{"compound": "Ag3CrTe4", "space_group": "P-43m", "method": "PBEsol+SOC", "near-Fermi-level density of states (DOS, window half-width ≈ 0.2 eV) [states/eV per atom]": 0.494, "maximum atom-resolved spin moment [Bohr magnetons]": 2.120, "max. abs. orbital moment on a single atom [Bohr magnetons]": 0.005}
{"compound": "LaCuZnAl2", "space_group": "I-4m2", "system": "on the lattice of LaAuZnAl2", "method": "BLYP", "near-Fermi-level density of states (DOS, window half-width ≈ 0.2 eV) [states/eV per atom]": 0.495}